| compound | symmetry | theory | remark | heat of formation [eV per atom] |
|---|---|---|---|---|
| NbCoP | #62 | hybrid DFT (HSE06) | doubtful: it includes the strain energy of another functional's geometry | -0.8 |
| PdGa3 | Cmcm | PET-MAD-S 1.6 (machine-learned potential) | - | -0.3 |
| CaYAgTe3 | Cmcm | MACE-MPA-0 (machine-learned potential) | - | -1.2 |
| HfNb₇C₆Si₂ | #156 | DFT (r2SCAN) | - | -0.7 |
| W₂Rh₃Zn | #123 | PET-MAD-S 1.6 (machine-learned potential) | - | -0.3 |
| Ca₂PtSi | #11 | PET-OMAD-S (machine-learned potential) | - | -0.8 |
| Ti₄N₅ | #87 | BEEF-vdW | doubtful: it includes the strain energy of another functional's geometry | -1.4 |
| Ta₃NbIr₅ | #44 | DFT (LDA) | doubtful: it includes the strain energy of another functional's geometry | -0.6 |
| Sr₄AgPtPd₆Al₈ | #121 | PET-OMat-S (machine-learned potential) | - | -0.7 |
| Au₁₂InSi | #148 | DFT (r2SCAN) | doubtful: it relaxed to a cell whose proportions differ from the given one's by over 8% | 0.0 |
| MoPt₂Si₂Ge | #26 | DFT-PBEsol | - | -0.6 |
| Mo₂Ge₃ | #12 | BEEF-vdW | doubtful: it includes the strain energy of another functional's geometry | 0.1 |